Computed values

[r²SCAN] NbNiZn (space group Pmma): states at the Fermi level = 0.44 per eV per atom
[r²SCAN] ZrTiCoIr (space group F-43m): electrons per atom (filled shells, Zr 4d) = 3.2, band centre from the Fermi level (filled shells, Zr 4d) = -3.14 eV, electrons per atom (filled shells, Ti 3d) = 2.8, band centre from the Fermi level (filled shells, Ti 3d) = -2.44 eV, electrons per atom (filled shells, Co 3d) = 7.8, band centre from the Fermi level (filled shells, Co 3d) = -2.64 eV
[r²SCAN] La8Ag2In (space group C2/m): theoretical band gap = 0.00 eV
[r2SCAN+rVV10 shifted to the HSE06 gap] K4NiP2S8 (space group P-1): refractive index at 589 nm (at 46° from a) = 1.98, refractive index at 589 nm (at 49° from c) = 2.00, refractive index at 589 nm (at 41° from c) = 2.17
[r2SCAN+rVV10] K3RuCl6 (space group P21/c), Mössbauer signal from 99Ru nuclei: isomer shift against Ru metal (Ru) = -0.66 mm/s, quadrupole coupling (Ru) = 1.40 mm/s, field gradient Vzz (Ru) = 18.0 ×10²¹ V/m², field gradient's asymmetry (Ru) = 0.24
[r²SCAN] HfZr2Ni2AuZn3 (space group Amm2): resistivity times mean free path along worst axis = 31.2 ×10⁻¹⁶ Ω m²
[r2SCAN+rVV10 shifted to the HSE06 gap] CsRb3S2 (space group P-4m2): refractive index at long wavelengths = 1.80, electronic permittivity = 3.26, refractive index at 589 nm = 1.88, birefringence at long wavelengths = 0.001, birefringence at 589 nm = 0.002, Abbe number = 13
[r²SCAN] Rb4NaPu3O12 (space group Im-3m): net spin moment (with spin-orbit coupling) = 2.74 μB per formula unit
[r²SCAN] TaVRuAl (space group F-43m): sizes of spin moments (with spin-orbit coupling, V) = 2.24 μB, sizes of spin moments (with spin-orbit coupling, Ru) = 0.25 μB, net spin moment (with spin-orbit coupling) = 2.98 μB per formula unit
[r²SCAN] ScRuP (space group P-62m): field gradient Vzz (Sc) = -1.29 ×10²¹ V/m², field gradient's asymmetry (Sc) = 0.79, quadrupole coupling size (Sc) = 6.88 MHz, highest NQR line (Sc) = 1.38 MHz, field gradient Vzz (Ru) = -1.44 ×10²¹ V/m², field gradient's asymmetry (Ru) = 0.11
[r2SCAN+rVV10] C15H17N3O (space group P-1): volume = 8.6 Å³/atom
[r2SCAN shifted to the HSE06 gap with spin–orbit coupling] Bi2O2Se (space group I4/mmm): theoretical onset above band gap = 0.81 eV, onset of direct absorption at 10 per μm = 1.94 eV, direct absorption at 589 nm = 16 per μm, efficiency of an ideal solar cell 0.5 μm thick by direct absorption = 11.7 %
[r²SCAN] PdAuSb4 (space group P21/c): reflectance (450 nm) = 64 %, reflectance (550 nm) = 63 %, reflectance (633 nm) = 62 %, reflectance (650 nm) = 62 %
[r²SCAN] RbLiN2H4S2O6 (space group P-1): distance to the next valence band = 0.00 eV
[r²SCAN] Sc6Os7Al16 (space group Fm-3m): shear modulus = 86.2 GPa, Young's modulus = 217 GPa, Poisson ratio = 0.26, density = 7.18 g/cm³, hydrostatic bulk modulus = 151 GPa, universal anisotropy index = 0.70
[r²SCAN] ScMgPdAu (space group F-43m), 197Au Mössbauer spectrum: quadrupole splitting (Au) = 0.00 mm/s
[r²SCAN] CsTlPuO4 (space group Imma): nearest neighbours (Pu–O) = 1.87 Å, nearest neighbours (Tl–O) = 2.79 Å, nearest neighbours (Cs–O) = 2.91 Å
[r²SCAN] Sc2Ni6C (space group Fm-3m): interband ε2 (0.5 eV) = 104, interband ε2 (0.75 eV) = 41, interband ε2 (1 eV) = 24, interband ε2 (1.25 eV) = 19, interband ε2 (1.5 eV) = 21, interband ε2 (2 eV) = 19
[r²SCAN] Fe2Sn (space group Pnma): log moment slope with log volume = 0.78, hydrostatic bulk modulus = 104 GPa
[r²SCAN] Ni2RuZnN (space group P4/mmm): magnetisation = 0.056 T, spin polarisation at Fermi level = -3 %
[r2SCAN+rVV10] C19H17Cl2PPd (space group P-1): electrons per atom (filled shells, Pd 4d) = 8.9, band centre from the valence band top (filled shells, Pd 4d) = -1.71 eV, electrons per atom (filled shells, C 2p) = 3.1, electrons per atom (filled shells, P 3p) = 2.8, electrons per atom (filled shells, H 1s) = 0.7, band centre from the valence band top (filled shells, H 1s) = -5.44 eV
[r²SCAN] Ti4Rh5Cu (space group P4/mmm): permittivity at 633 nm (ε1) = 10, permittivity at 633 nm (ε2) = 22
[r²SCAN] PdPtAl3 (space group P3m1): reflectance (450 nm) = 40 %, reflectance (550 nm) = 53 %, reflectance (633 nm) = 46 %, reflectance (650 nm) = 45 %
[r²SCAN] Ti6CS2 (space group C2/m): mean Bader charge (Ti) = 0.94 e, mean Bader charge (C) = -2.10 e, mean Bader charge (S) = -1.76 e